| compound | case | method | remark | solute-induced increase in specific grain boundary resistance [fΩ m²] | RA [fΩ m²] | mean electron reflection probability [%] | ballistic Landauer conductance per unit area [×10¹⁵ S/m²] |
|---|---|---|---|---|---|---|---|
| tin at the Σ11 [1-10](332) symmetrical tilt grain boundary in body-centered cubic molybdenum | substitutional at Mo site, 4.3 solute atoms/nm² | PBEsol + Landauer transport | the same calculation in r2SCAN missed its lab check on pure metals' clean boundaries; may not be converged | 0.048 | 0.933 | 53.8 | 0.5763 |
| F at the Σ9 (221)[1-10] symmetric tilt grain boundary in fcc Ir | substituting for Ir, 2.25 solute atoms per nm² | PBEsol + Landauer transport | the same calculation in r2SCAN missed its lab check on pure metals' clean boundaries; may not be converged | 0.038 | 0.648 | 56.2 | 0.8670 |
| Si at the Σ13 (510)[001] symmetric tilt grain boundary in fcc Al | substituting for Al, 0.82 solute atoms per nm² | PBEsol + Landauer transport | the same calculation in r2SCAN missed its lab check on pure metals' clean boundaries; may not be converged | -0.008 | 0.260 | 28.5 | 1.096 |
| silicon at a Σ19 [1-10](116) symmetrical tilt grain boundary in body-centered cubic tungsten | substitutional at W site, 3.23 solute atoms/nm² | r2SCAN + Landauer transport | this method missed its lab check on pure metals' clean boundaries; the functionals differ widely on the added resistance; may not be converged | 0.11 | 1.41 | 55.2 | 0.3927 |
| Mo impurity in a Σ7 [-111](321) symmetric tilt boundary of FCC Rh | substitutional at Rh site, 1.23 solute atoms/nm² | PBEsol + Landauer transport | the same calculation in r2SCAN missed its lab check on pure metals' clean boundaries; the solute hardly binds there; the solute's site lies off the boundary plane; may not be converged | 0.047 | 0.554 | 56.0 | 1.011 |
| zinc on the Al sublattice at the Σ3 (111)[1-10] symmetric tilt grain boundary in RuAl with the CsCl structure | segregant areal density 1.62 nm^-2 | PBEsol + Landauer transport | the same calculation in r2SCAN missed its lab check on pure metals' clean boundaries; may not be converged | -0.050 | 1.45 | 66.7 | 0.4613 |